Calculated properties

Q: What does r2SCAN give for GaF3 [R-3c] (at 300 K)?
A: The median mean free path Λ of thermal energy carriers is 25 nm, the median heat-carrier speed is 3.3 km/s and the median τ of heat-carrying phonons is 6.9 ps.

Task: estimate the r²SCAN+rVV10 result for SnSb₄Te₇ [P3̄m1] (at 300 kelvin).
Answer: median mean free path Λ of thermal energy carriers 9.0 nm, median heat-carrier speed 1.3 km/s and median τ of heat-carrying phonons 6.9 ps